Simulation summary

MgY2Rh3 in P-3m1, (10-10) surface, 8.1 Å film by DFT (PBEsol) -> specific surface energy 1.69 J/m^2
ramsdellite TiO2 in Pnma, Ca substituting for Ti, 6.25% Ca by hybrid DFT (HSE06) -> calculated largest eigenvalue gap in the neighborhood of the Fermi level 3.343 eV, calculated ε(lowest unoccupied) − ε(highest occupied) 0.161 eV, largest on-site spin moment 0.353 μ_B; vs measured: undoped TiO2 (phase not stated): band gap = 3.2 eV
Ni<sub>2</sub>Pt<sub>3</sub>Co<sub>2</sub>Fe in P4mm, No. 99 by DFT (PBEsol) -> transverse sound velocity v<sub>t</sub> of the polycrystalline aggregate 2.494 km s⁻¹, Debye temperature derived from elastic moduli 359.6 K
MoV<sub>5</sub> in C2/m, No. 12 by r2SCAN+rVV10 -> mean atomic volume 13.5 Å³/atom
Mg3Rh2Zn4 in C2/m, (100) surface, 16.6 Å film by DFT (r2SCAN) -> average nearest-neighbor distance 2.638 Å, film thickness measured between the outermost atomic centers 15.79 Å, shortest interatomic distance 2.515 Å
Os<sub>2</sub>GdSi<sub>2</sub> in I4/mmm, No. 139, molybdenum on the osmium site, site fraction 1/10 by MACE-MPA-0 (machine-learned potential) -> substitutional energy 1.09 eV
CoRu<sub>5</sub>NbTa in P4/mmm, No. 123, neutral vacancy on the ruthenium sublattice (next to 4 Nb and 8 Ru), 32 atoms/cell by DFT (PBEsol) -> D(E) averaged from about 0.4 eV below to about 0.4 eV above E<sub>F</sub> 1.095 states/eV per atom
Au<sub>4</sub>PtY<sub>5</sub> in P4/mmm, No. 123, (110) surface plane, 7.5 Å slab by DFT (r2SCAN) -> average nearest-neighbor distance 2.975 Å, film thickness measured between the outermost atomic centers 5.099 Å, shortest interatomic distance 2.804 Å
Mn<sub>3</sub>CrMg<sub>2</sub>S<sub>8</sub> in R-3m, No. 166 by PBEsol+DMFT -> max. long-lived d moment (PM state) 3.046 μ_B, max. d-shell μ<sub>inst</sub> 3.279 μ_B
GaPt<sub>2</sub>Ti<sub>3</sub> in P4/mmm, No. 123, neutral vacancy on the gallium sublattice, relative to the pure elements, supercell of 24 atoms by hybrid DFT (HSE06) (remark: doubtful: it includes the strain energy of another functional's geometry) -> E<sub>form</sub> 2.98 eV
PtGaSi in P4/nmm, (100) surface, 10.3 Å film by rev-vdW-DF2 (remark: doubtful) -> D(E) averaged from about 0.2 eV below to about 0.2 eV above E<sub>F</sub> 0.409 states/eV per atom
AlRe<sub>2</sub> in I4/mmm, No. 139 by hybrid DFT (HSE06) -> D(E) averaged from about 0.4 eV below to about 0.4 eV above E<sub>F</sub> 0.365 states/eV per atom